compound, functional, work of separation [J/m²], shortest distance across [Å], interface dipole [eV]
tetragonal Rb2CaH4(001) with an orthorhombic Ba2ZnSb2(010) overlayer, r2SCAN+rVV10, 0.28, 2.94, 0.86